Calculated properties

| Crystal | System | Theory | Remark | Result |
|---|---|---|---|---|
| 2H-stacked WSe₂ (P63/mmc) in which titanium substitutes for 4.17% of the tungsten atoms (impurity density 6.7×10²⁰ cm⁻³) | bulk layered compound, periodic impurities in the neutral charge state, lattice vectors from r2SCAN+rVV10 before doping, SOC off | r²SCAN on r²SCAN+rVV10 geometries | the same calculation in HSE06 missed its lab check; the sampled k-points may miss some valleys | optical effective mass (undoped host with as many holes in jellium) 0.874 m_e; unscreened plasma energy (undoped host with as many holes in jellium) 1.46 eV |
| zinc-blende SiC (3C, F-43m) with 3.12% O substitution on the C sublattice (1.5×10²¹ dopants/cm³) | periodic impurity array (q = 0), undoped r2SCAN latt. params., site sym. 3m, w/o SOC | HSE06 on r²SCAN geometries | this method missed its lab check; another form is close in energy, and other methods may prefer it | optical effective mass (undoped host with as many electrons in rigid bands) 0.402 m_e; unscreened plasma energy (undoped host with as many electrons in rigid bands) 3.22 eV |
| BAs (F-43m) with 6.25% of the As atoms replaced by Si (2.3×10²¹ cm⁻³) | non-SOC calculation, ordered array of neutral impurities, host at its undoped r2SCAN lattice constants | HSE06 on r²SCAN geometries | this method missed its lab check | optical effective mass (undoped host with as many holes in rigid bands) 0.380 m_e; unscreened plasma energy (undoped host with as many holes in rigid bands) 2.88 eV |
| Nb-doped cubic SrTiO₃ (Pm-3m) with 6.25% of the Ti sites substituted (1.0×10²¹ cm⁻³) | non-SOC calculation, ordered array of neutral impurities, host at its undoped r2SCAN lattice constants | r2SCAN | the same calculation in HSE06 missed its lab check; forms that distort the whole host were lower | optical effective mass (undoped host with as many electrons in rigid bands) 0.737 m_e; unscreened plasma energy (undoped host with as many electrons in rigid bands) 1.40 eV |